Simulation summary

Within r²SCAN+rVV10, Ga5N3S3 (Pmm2) is found to have a formation enthalpy of -0.6 eV/atom. Within r²SCAN+rVV10, triclinic BaSi$_7$P$_{10}$ (P1) is found to have a magnetic moment per atom of 0.0 μB/atom. Within r²SCAN+rVV10, trigonal barium calcium phosphide BaCa$_2$P$_2$ (P$\bar{3}$m1) is found to have a mass per unit volume of 3.04 g/cm^3, a formation energy with respect to competing phases of -37 meV/atom and an energy of cohesion of 4.11 eV/atom. monoclinic sodium zinc selenide Na$_2$Zn$_2$Se$_3$ (C2/c) was studied in HSE06, where its cell volume per atom equals 24 A^3/atom. Within HSE06, trigonal Ca$_3$Al$_3$NbSi$_2$O$_{14}$ (P321) is found to have a theoretical min. direct gap of 5.78 eV, a mass per unit volume of 3.49 g/cm^3 and a formation energy with respect to competing phases of 4 meV/atom. Within r²SCAN+rVV10, 2H-cadmium(II) iodide is found to have a bulk modulus of 19 GPa. In the lab, CdI2 (P-3m1) shows a bulk modulus of 18.04 GPa (CdI2 type, 298 K, isothermal, Hill average of single-crystal elastic constants, Brillouin scattering). the orthorhombic molybdenum cobalt boride Mo$_2$CoB$_2$ (010) surface (Immm) (ISPIN = 1) was studied in r2SCAN, where its surface energy per unit area equals 3.4 J/m². trigonal AlGeO$_3$ (P$\bar{3}$1m) was studied in r2SCAN, where its a-axis lattice thermal conductivity at 300 K (r2SCAN, phonon BTE) equals 50.64 W/mK, its lattice thermal conductivity along the b axis at 300 K (BTE, r2SCAN) equals 50.64 W/mK, its lattice thermal conductivity κ$_L$ in the c direction at 300 K from the phonon BTE with the r2SCAN functional equals 33.17 W/mK, its phonon mean free path at 50% cumulative lattice thermal conductivity at 300 K (BTE, r2SCAN) equals 208.8 nm, its κ$_L$ (avg., isotopically pure, 300 K, r2SCAN-BTE) equals 46.49 W/mK and its τ$_{4ph}$⁻¹/τ$_{tot}$⁻¹ for heat-carrying modes (r2SCAN-BTE, T = 300 K) equals 1.6 %. Within G₀W₀@r²SCAN (with r²SCAN's spin-orbit coupling added), orthorhombic ordered CdTe$_{0.25}$Se$_{0.75}$ (Pmm2) is found to have a theoretical direct QP gap minus fundamental QP gap (G_0W_0, SOC included) of 0.00 eV. Within anisotropic Eliashberg theory in r²SCAN, orthorhombic intermetallic ScNiCu (Pnma) (spin-orbit: if heavy) is found to have a T$_c$ (anisotropic Eliashberg, r2SCAN, any SOC correction included) of 0.0 K. cubic zirconium dodecaboride (ZrB$_{12}$) (Fm$\bar{3}$m) was studied in r2SCAN, where its modulus of rigidity (G) equals 218 GPa and its Young's modulus E equals 502 GPa. rhombohedral thorium lead carbide Th$_2$PbC (R$\bar{3}$m) was studied in r²SCAN, with independent particles, where its k$_{film}$(193 nm) equals 1.69, its thin-film refractive index (n) at λ = 193 nm equals 1.34 and its thickness for OD 3 at 193 nm equals 65 nm. Within r2SCAN, orthorhombic tantalum silicide Ta$_6$Si$_5$ (Ibam) is found to have a r2SCAN electron-phonon resistivity at 300 K in the lowest-resistivity direction of 69.05 micro-ohm cm. Within HSE06, trigonal Pr$_2$CF$_2$ (P$\bar{3}$m1) (remark: 4f levels left out) is found to have a theoretical band gap of 1.5 eV. Pt2HfIn (Fm-3m) was studied in r2SCAN, where its modulus of rigidity (G) equals 31 GPa and its Young's modulus E equals 88 GPa. Within r²SCAN with independent particles and HSE06's gap, at long wavelengths, orthorhombic K$_5$AsS$_4$Br$_2$ (Amm2) is found to have a static birefringence Δn (IPA) of 0.007 and an independent-particle refractive index in the long-wavelength limit of 1.78.